zinc-blende GaP (F-43m), Tc on Ga's site, in its lowest form at each charge | DD-r²SCAN (remark: not checked against measurements) | defect relaxation volume for q = 0 -2.2 Å³ | biaxial strain coefficient of the formation energy, (001) plane, tensile strain positive, charge state q = 0 15 meV/% | strain coefficient of the formation energy for uniaxial stress along [110], tension positive, charge state q = 0 7 meV/%